{"formula": "ordered HgSe0.5Te0.5", "sg": "P3m1", "xc": "PET-MAD-S 1.6 (machine-learned potential)", "remark": "without LO-TO splitting", "highest phonon wavenumber at q = 0 (without LO–TO splitting) [cm-1]": 162}